| formula | system | theory | remark | result |
|---|---|---|---|---|
| pristine (0001) facet of α-phase Al$_2$O$_3$ | surface Al atom (bonded to 3 O, and to Cl of the adsorbate; 0.4 Å above the adsorbate-free surface's top heavy atom; one of 2 alike) beside the adsorbed product of the step HfCl3* → HfCl2* + Cl* (earlier: HfCl4 dissociates at its bond to Cl), coverage 0.73 per nm² | PBEsol ΔSCF on r²SCAN+rVV10 geometries | its lab check passed, but had no case like this; its calibration, in a metal, may not carry over; the product may have lower forms | Al 2p3/2 core-level binding energy (CLBE, from the surface's pre-adsorption vacuum level, aligned to one measured peak) 78.96 eV |
| bare, unpassivated (110) NiAl | Al atom (bonded to O and 2 C, and to Ni of the surface) of intact adsorbed AlMe2(OiPr), coverage 1.08 per nm² | PBEsol ΔSCF on r²SCAN+rVV10 geometries | its lab check passed, but had no case like this; its calibration, in a metal, may not carry over | Al 2p3/2 BE (vs. E$_F$, one-point calibration to experiment) 72.43 eV |
| bare, unpassivated (10$\bar{1}$0) AlN | surface Al atom (bonded to 3 N, and to N of the adsorbate; level with the adsorbate-free surface's top heavy atom; one of 2 alike) beside reacted SiH(NMe2)3 (split into C4H13N2Si (on Al and N) and C2H6N (on Al)), coverage 1.08 per nm² | HSE06 ΔSCF on r²SCAN+rVV10 geometries | its lab check passed, but had no case like this; its calibration, in a metal, may not carry over; other products may be lower | Al 2p3/2 core-level binding energy (CLBE, from the surface's pre-adsorption vacuum level, aligned to one measured peak) 77.54 eV |
| bare, unpassivated (110) RuAl | surface Al atom (bonded to 6 Ru and 4 Al, and to Cl and Nb of the adsorbate; level with the adsorbate-free surface's top heavy atom) beside reacted NbCl5 (split into Cl3Nb (on Al and Ru) and 2 × Cl (on Al and Ru)), coverage 1.00 per nm² | r²SCAN ΔSCF on r²SCAN+rVV10 geometries | its lab check passed, but had no case like this; its calibration, in a metal, may not carry over; other products may be lower | Al 2p3/2 BE (vs. E$_F$, one-point calibration to experiment) 72.45 eV |